{"formula": "InSe", "sg": "R3m, rhombohedral", "case": "two-dimensional structure, 1L nanosheet", "xc": "HSE06@PBE", "ionization potential [eV]": 6.5}
{"formula": "Si2CGe", "sg": "P3m1", "case": "B substituting for C (site 2 of 2), 25% B", "xc": "r2SCAN", "density of states within about 0.4 eV of the Fermi level [states/eV per atom]": 0.131}
{"formula": "AgCl", "sg": "R-3m", "case": "Zn substituting for Ag, under -3% of biaxial strain in the (111) plane, 1 in 16", "xc": "PBE", "lattice constant a [Å]": 3.845, "lattice constant c [Å]": 10.27, "mean distance from the doped site to its 6 nearest neighbours [Å]": 2.521, "change in volume per atom [%]": 1.288}
{"formula": "β-GaSe", "sg": "P63/mmc", "case": "sheet, 4 layers", "xc": "PBE+D3(BJ)", "electron affinity [eV]": 4.0, "experimental value": "GaSe (phase not stated): electron affinity 3.35 eV"}
{"formula": "rock-salt CdO(001) slab", "case": "9.4 Å thick", "xc": "RPBE", "surface energy [J/m2]": 0.5, "experimental value": "CdO (Fm-3m): mean surface energy 0.5 J/m² (rough surface enthalpy from heat of dissolution of powder, heat of solution calorimetry)"}
{"formula": "K2PdCl6", "sg": "Fm-3m", "case": "S substituting for Cl, 4.17% S", "xc": "PBE", "lattice constant a [Å]": 9.948, "mean distance from the doped site to its nearest neighbour [Å]": 2.294, "change in volume per atom [%]": -0.218}
{"formula": "GaAlN2(100) slab", "sg": "Pmn21, orthorhombic", "case": "7.9 Å thick", "xc": "LDA", "remark": "doubtful: it includes the strain energy of another functional's geometry", "surface energy [J/m2]": 2.3}
{"formula": "PtPdSe2S2", "sg": "P21", "case": "neutral Se vacancy (site 1 of 2), 24-atom cell", "xc": "LDA", "theoretical gap between filled and empty levels [eV]": 0.059}
{"formula": "KNaTe(001) slab", "sg": "Pnma, orthorhombic", "case": "14.1 Å thick", "xc": "BLYP", "electron affinity [eV]": 1.0}
{"formula": "Hf2ZrS6", "sg": "P-31m, trigonal", "case": "two-dimensional structure, 4L", "xc": "PBE", "electron affinity [eV]": 5.3}
{"formula": "TiGeO4(001) slab", "sg": "I41/a, tetragonal", "case": "10.2 Å thick", "xc": "LDA+U", "ionization potential [eV]": 7.6}
{"formula": "YMoSe3", "sg": "P3m1, trigonal", "case": "two-dimensional structure, 2L", "xc": "LDA", "remark": "doubtful", "work function [eV]": 6.1}
{"formula": "Ga2AlSb3", "sg": "Imm2, orthorhombic", "xc": "PET-OMat-S (machine-learned potential)", "volume [Å³/atom]": 30}
{"formula": "KNiPS4", "sg": "P42/mnm", "case": "neutral Ni vacancy (site 2 of 2), 28-atom cell", "xc": "HSE06", "theoretical gap between filled and empty levels [eV]": 0.502, "net spin moment of the cell [μB]": 0.000, "largest spin moment on one atom [μB]": 0.891}
{"formula": "Zn3SeTe2", "sg": "I-4m2, tetragonal", "xc": "PBEsol", "theoretical widest gap near the Fermi level [eV]": 1.023, "theoretical gap between filled and empty levels [eV]": 1.023}
{"formula": "Y4MgZnS8", "sg": "F-43m, cubic", "xc": "PET-OMat-S+D3(BJ) (machine-learned potential)", "transverse speed of sound in a polycrystal [km/s]": 2.663, "elastic Debye temperature [K]": 310.3}